Computed values

When a Br_Se center in tetragonal Se4 Ti5 (space group I4/m) (1 out of 12) is calculated with r2SCAN meta-GGA, the density of states N(E) averaged over approximately EF ± 0.4 eV is 0.708 states/eV per atom.

When a Se_S⁰ center (site 5 of 7) in triclinic Nb2 S7 Se1 W2 (space group P1) (calculated in a cell of 24 atoms) is calculated with HSE06+D3(BJ), the density of states N(E) averaged over approximately EF ± 0.4 eV is 0.333 states/eV per atom.

We ran r²SCAN-L on a Cd_In center (site 5 of 6) in triclinic Au5 In6 Sb4 (space group P1) (1 out of 12) and found that its density of states N(E) averaged over approximately EF ± 0.4 eV is 0.372 states/eV per atom.

When a Ca_Sr center (13-fold site) in tetragonal In2 N1 Sr4 (space group I4₁/amd) (1 out of 16) is calculated with DFT (PBEsol), the density of states N(E) averaged over approximately EF ± 0.4 eV is 0.467 states/eV per atom.

We ran DFT-LDA on Al substituting for Cd in K2NaCdF6 (space group I4/m) (1 in 4) (remark: doubtful: the average over energy may be far from the value at the Fermi level itself, and can even change the other way) and found that its density of states N(E) averaged over approximately EF ± 0.4 eV is 0.524 states/eV per atom.

We ran r2SCAN meta-GGA on TiWCr2N2 (space group P4mm) and found that its density of states N(E) averaged over approximately EF ± 0.4 eV is 0.398 states/eV per atom.

When MnAl (space group Pm-3m) is calculated with r²SCAN+rVV10, the density of states N(E) averaged over approximately EF ± 0.4 eV is 0.513 states/eV per atom, the spin polarization around the Fermi energy is -37.30 % and the largest on-site spin moment is 3.346 μB. When MnAl (τ, P4/mmm) is measured, the ordered moment is 1.94 μB (for Mn).

When Bi substituting for Mo in WMoS2Te2 (space group P21/m) (1 in 4) is calculated with SCAN, the density of states N(E) averaged over approximately EF ± 0.4 eV is 0.339 states/eV per atom.

We ran HISS on rhombohedral Ca2 Mn1 Rh3 (space group R3̄m) and found that its density of states N(E) averaged over approximately EF ± 0.4 eV is 0.313 states/eV per atom and its largest on-site spin moment is 4.232 μB.

When Ca2Zn4InGa3 (space group C222) is calculated with HSE06 hybrid DFT, the density of states N(E) averaged over approximately EF ± 0.4 eV is 0.295 states/eV per atom.

When tetragonal Co8 Lu1 Ti7 (space group I4/mmm) (dopants close together) is calculated with DFT (PBEsol), the density of states N(E) averaged over approximately EF ± 0.4 eV is 1.080 states/eV per atom, the spin polarization around the Fermi energy is 5.79 %, the M_tot per cell is 8.336 μB, the largest on-site spin moment is 0.668 μB and the pair binding energy (negative = bound) is -0.206 eV.

We ran HSE06 hybrid DFT on a V_Pd⁰ center (next to 3 Cu, 1 Ni and 8 Pd) in monoclinic Cu1 Ni1 Pd6 (space group C2/m) (calculated in a cell of 32 atoms) and found that its density of states N(E) averaged over approximately EF ± 0.4 eV is 0.478 states/eV per atom, its spin polarization around the Fermi energy is -46.49 % and its largest on-site spin moment is 1.596 μB.